When the gas-phase protolysis MoCl5 + CH3OH → Mo(CH3O)Cl4 + HCl is calculated with ωB97X-D3(BJ), the R_Mo–Cl (reacting bond in reactant 1) is 2.28 Å, the BO_Mayer(Mo–Cl) of the reacting bond in reactant 1 is 1.13, the Hirshfeld charge q_Mo in reactant 1 is 0.65 e, the length of the reacting H–O bond in the second reactant is 0.96 Å and the second-reactant Mayer bond order for the H–O bond that undergoes reaction is 0.98.